Simulation summary

| Compound | Symmetry | Case | Theory | Remark | Result |
|---|---|---|---|---|---|
| Ru4CoAl5 | P4/mmm | - | MACE-MPA-0 (machine-learned potential) | - | elastic modulus C44 117.0 GPa; ν (Hill average) 0.241; longitudinal sound speed in the polycrystalline material 6.801 km s⁻¹; isotropic aggregate VS 3.972 km s⁻¹; Debye temperature (elastic) 554.3 K |
| half-Heusler NiTiGe | - | - | HSEsol | - | elastic modulus C44 111.9 GPa; ν (Hill average) 0.261; longitudinal sound speed in the polycrystalline material 6.663 km s⁻¹; isotropic aggregate VS 3.790 km s⁻¹; Debye temperature (elastic) 516.9 K |
| Ga12AuPtSr2 | I4/mmm | - | PET-OMAD-S (machine-learned potential) | - | elastic modulus C44 27.18 GPa; ν (Hill average) 0.349; longitudinal sound speed in the polycrystalline material 3.594 km s⁻¹; isotropic aggregate VS 1.733 km s⁻¹; Debye temperature (elastic) 215.5 K |
| GaFe2La | P63/mmc | - | DFT (PBEsol) | - | elastic modulus C44 21.63 GPa; ν (Hill average) 0.338; longitudinal sound speed in the polycrystalline material 4.489 km s⁻¹; isotropic aggregate VS 2.221 km s⁻¹; Debye temperature (elastic) 281.1 K |
| Pb3Mn2Se3Te2 | R-3m | - | PET-OMat-S (machine-learned potential) | - | elastic modulus C44 28.47 GPa; ν (Hill average) 0.320; longitudinal sound speed in the polycrystalline material 3.136 km s⁻¹; isotropic aggregate VS 1.612 km s⁻¹; Debye temperature (elastic) 177.7 K |
| stannite CdCu2SiTe4 | I-42m | - | PET-MAD-S 1.6 (machine-learned potential) | - | elastic modulus C44 30.42 GPa; ν (Hill average) 0.316; longitudinal sound speed in the polycrystalline material 3.766 km s⁻¹; isotropic aggregate VS 1.953 km s⁻¹; Debye temperature (elastic) 214.2 K |
| XeCl4 | I4/m | at 4 gigapascals | rVV10 | - | elastic modulus C44 -0.76 GPa |
| In2GaAlSb4 | R3m | - | PET-OMAD-S+D3(BJ) (machine-learned potential) | - | elastic modulus C44 19.31 GPa; ν (Hill average) 0.303; HV (empirical estimate) 3.330 GPa; longitudinal sound speed in the polycrystalline material 3.754 km s⁻¹; isotropic aggregate VS 1.997 km s⁻¹; Debye temperature (elastic) 212.6 K |
| RuCo6Ni | P4/mmm | - | SevenNet-0 (machine-learned potential) | - | elastic modulus C44 71.39 GPa; ν (Hill average) 0.377; longitudinal sound speed in the polycrystalline material 5.232 km s⁻¹; isotropic aggregate VS 2.328 km s⁻¹; Debye temperature (elastic) 350.3 K |
| Cd4BeMgSe6 | P3m1 | - | SevenNet-0 (machine-learned potential) | - | elastic modulus C44 10.81 GPa; ν (Hill average) 0.377; longitudinal sound speed in the polycrystalline material 3.539 km s⁻¹; isotropic aggregate VS 1.575 km s⁻¹; Debye temperature (elastic) 175.8 K |
| Al2WNb3B2 | P3m1 | - | PET-OMat-S (machine-learned potential) | - | elastic modulus C44 124.7 GPa; ν (Hill average) 0.247; longitudinal sound speed in the polycrystalline material 6.202 km s⁻¹; isotropic aggregate VS 3.593 km s⁻¹; Debye temperature (elastic) 481.2 K |
| Ga2AlAs2Bi | P3m1 | - | PET-OMAD-S (machine-learned potential) | - | elastic modulus C44 23.52 GPa; ν (Hill average) 0.291; longitudinal sound speed in the polycrystalline material 3.933 km s⁻¹; isotropic aggregate VS 2.135 km s⁻¹; Debye temperature (elastic) 240.9 K |
| Ta7Cr | I4/mmm | on the lattice of V7Cr | MACE-MPA-0 (machine-learned potential) | - | elastic modulus C44 86.01 GPa; ν (Hill average) 0.459; longitudinal sound speed in the polycrystalline material 5.543 km s⁻¹; isotropic aggregate VS 1.519 km s⁻¹; Debye temperature (elastic) 219.3 K |
| MgMnCu2N | P4/mmm | - | MACE-MPA-0 (machine-learned potential) | not the ground state | elastic modulus C44 54.20 GPa; ν (Hill average) 0.322; longitudinal sound speed in the polycrystalline material 5.417 km s⁻¹; isotropic aggregate VS 2.777 km s⁻¹; Debye temperature (elastic) 398.6 K |
| AlRh2Nb2Sb | I-42d | using the Nb2Rh2InSb cell parameters | PET-OMAD-S (machine-learned potential) | - | elastic modulus C44 72.36 GPa; ν (Hill average) 0.262; longitudinal sound speed in the polycrystalline material 5.329 km s⁻¹; isotropic aggregate VS 3.027 km s⁻¹; Debye temperature (elastic) 374.6 K |
| Nb3MoC2N2 | P3m1 | - | PET-OMat-S (machine-learned potential) | - | elastic modulus C44 136.3 GPa; ν (Hill average) 0.288; longitudinal sound speed in the polycrystalline material 7.870 km s⁻¹; isotropic aggregate VS 4.296 km s⁻¹; Debye temperature (elastic) 643.9 K |
| Sc2Rh4ZnAl | R-3m | on the lattice of Sc2Rh4ZnSn | PET-OMat-S (machine-learned potential) | - | elastic modulus C44 58.87 GPa; ν (Hill average) 0.293; longitudinal sound speed in the polycrystalline material 5.086 km s⁻¹; isotropic aggregate VS 2.750 km s⁻¹; Debye temperature (elastic) 362.9 K |
| In3AlN2As2 | P3m1 | - | DFT (PBEsol) | doubtful: the cell is unstable against strain in DFT | elastic modulus C44 22.19 GPa; ν (Hill average) 0.393; HV (empirical estimate) 2.760 GPa |
| InZnPTe | R3m | - | BLYP | - | elastic modulus C44 20.26 GPa; ν (Hill average) 0.264; longitudinal sound speed in the polycrystalline material 3.987 km s⁻¹; isotropic aggregate VS 2.259 km s⁻¹; Debye temperature (elastic) 240.3 K |
| NaCsGeF6 | P312 | - | PET-MAD-S 1.6 (machine-learned potential) | - | elastic modulus C44 13.96 GPa; ν (Hill average) 0.328; longitudinal sound speed in the polycrystalline material 3.410 km s⁻¹; isotropic aggregate VS 1.724 km s⁻¹; Debye temperature (elastic) 216.2 K |
| Ni2IrRu7 | P3m1 | - | PET-OMat-S (machine-learned potential) | - | elastic modulus C44 116.4 GPa; ν (Hill average) 0.281; longitudinal sound speed in the polycrystalline material 6.055 km s⁻¹; isotropic aggregate VS 3.340 km s⁻¹; Debye temperature (elastic) 466.9 K |
| LiNi2Co | P4/mmm | - | PET-OMat-S (machine-learned potential) | - | elastic modulus C44 67.89 GPa; ν (Hill average) 0.255; longitudinal sound speed in the polycrystalline material 5.036 km s⁻¹; isotropic aggregate VS 2.889 km s⁻¹; Debye temperature (elastic) 426.3 K |
| ScB4P5 | I-4 | - | PET-MAD-S 1.6+D3(BJ) (machine-learned potential) | - | elastic modulus C44 50.86 GPa; ν (Hill average) 0.331; longitudinal sound speed in the polycrystalline material 7.917 km s⁻¹; isotropic aggregate VS 3.978 km s⁻¹; Debye temperature (elastic) 554.1 K |
| TiCa2O4 | P4122 | - | rigid-ion Morse (force field) | - | elastic modulus C44 58.80 GPa; ν (Hill average) 0.347; longitudinal sound speed in the polycrystalline material 7.010 km s⁻¹; isotropic aggregate VS 3.393 km s⁻¹; Debye temperature (elastic) 473.4 K |
| CaAgTeBr | R-3m | - | PET-MAD-S 1.6+D3(BJ) (machine-learned potential) | - | elastic modulus C44 13.19 GPa; ν (Hill average) 0.301 |
| CaFeAs2O6 | R3 | - | PET-OMat-S (machine-learned potential) | - | elastic modulus C44 6.28 GPa; ν (Hill average) 0.386; longitudinal sound speed in the polycrystalline material 3.099 km s⁻¹; isotropic aggregate VS 1.334 km s⁻¹; Debye temperature (elastic) 180.8 K |
| CoNi12Cu3 | P4/mmm | - | EAM (force field) | - | elastic modulus C44 118.5 GPa; ν (Hill average) 0.294; longitudinal sound speed in the polycrystalline material 5.595 km s⁻¹; isotropic aggregate VS 3.020 km s⁻¹; Debye temperature (elastic) 450.1 K |
| Be4HgS5 | I-4 | - | SevenNet-0 (machine-learned potential) | - | elastic modulus C44 46.52 GPa; ν (Hill average) 0.279; longitudinal sound speed in the polycrystalline material 5.549 km s⁻¹; isotropic aggregate VS 3.073 km s⁻¹; Debye temperature (elastic) 401.5 K |
| TiAu2Zn | P4/mmm | - | SevenNet-l3i5 (machine-learned potential) | - | elastic modulus C44 4.51 GPa; ν (Hill average) 0.468 |
| NbAl5 | R32 | - | MACE-MPA-0 (machine-learned potential) | - | elastic modulus C44 77.91 GPa; ν (Hill average) 0.271; longitudinal sound speed in the polycrystalline material 7.529 km s⁻¹; isotropic aggregate VS 4.219 km s⁻¹; Debye temperature (elastic) 556.6 K |
| AlHgSbSe | R3m | - | r2SCAN meta-GGA | - | elastic modulus C44 21.30 GPa; ν (Hill average) 0.300; longitudinal sound speed in the polycrystalline material 3.675 km s⁻¹; isotropic aggregate VS 1.966 km s⁻¹; Debye temperature (elastic) 211.7 K |
| AlAgGeSe4 | I-4 | - | PET-OMAD-S (machine-learned potential) | - | elastic modulus C44 27.21 GPa; ν (Hill average) 0.264; longitudinal sound speed in the polycrystalline material 3.485 km s⁻¹; isotropic aggregate VS 1.975 km s⁻¹; Debye temperature (elastic) 225.6 K |